Simulation summary

A Zn atom (neighbours O at 1.87, 1.99, 1.99 and 2.07 Å; nearest metal Ga at 2.93 Å; 2.57 Å from the defect) at interstitial H (charge 0; as H on metal; nearest metals Zn at 2.0 Å, Ga at 2.5 Å, Zn at 2.6 Å, Ga at 2.8 Å and Ga at 3.2 Å) in amorphous InGaZnO4 was studied in HSE06 on r2SCAN geometries (remark: a learned potential made the glass; the structure isn't a minimum in HSE06; this form is never the stable one in HSE06), where its spin-up minus spin-down s-electron count in the atomic PAW sphere equals -0.002 electrons, its np↑ − np↓ within the atomic PAW sphere equals -0.002 electrons and its d-orbital spin population in the atom's PAW sphere equals 0.002 electrons.